Computed values

DFT (r2SCAN) run on Sr2HgS3 (No. 43) finished: density = 5.02 g/cm³, energy above competing phases = 120 meV/atom, cohesive energy = 3.77 eV/atom
DFT (r2SCAN) run on Ti3Pd2 (P4/mmm), (001) surface finished: surface energy = 1.88 J/m2
DFT (r2SCAN) run on CoNi3Si4 (No. 11), interstitial F atom finished: binding energy of one added F atom = -0.37 eV, volume that one added F atom takes up = 15.0 Å³, change of the cell's net moment with one F atom added = 0.00 μB
r2SCAN+rVV10 run on MnGeI4 (No. 12) finished: net moment = 0.00 μB/atom
DFT (r2SCAN) run on Sc2RuHg (No. 225), neutral Sc vacancy finished: change of the net moment by a vacancy = 0.00 μB
DFT (r2SCAN) run on AgAu8 (I4/mmm) finished: volume = 17.5 Å³/atom
the study of a defect (r2SCAN, against HSE06's band edges) run on Ga4SiO8 (No. 12), interstitial F atom finished: defect's formation energy in mid-gap, under the growth that favours it = 1.88 eV, interstitial's formation energy in mid-gap, from its element = -0.87 eV
r2SCAN+rVV10 run on BaThN2 (R-3m) finished: net moment = 0.00 μB/atom
DFT (r2SCAN) run on YRhSn (No. 189) finished: density = 8.21 g/cm³, energy above competing phases = -52 meV/atom, cohesive energy = 5.23 eV/atom, states at Fermi level = 0.59 per eV per atom
r2SCAN+U run on Ba2CrWO6 (No. 139), (001) facet finished: adsorption energy of H2O on a metal or metalloid ion = -0.95 eV, adsorption energy of CO on a metal or metalloid ion = -0.32 eV, adsorption energy of CO on a metal or metalloid ion less that of H2O = 0.62 eV
BEEF-vdW run on Gd3In5O12 (No. 230) finished: energy of formation = -2.23 eV/atom
HSE06+D3 run on Na2ZrI6 (R-3) finished: volume = 35.1 Å³/atom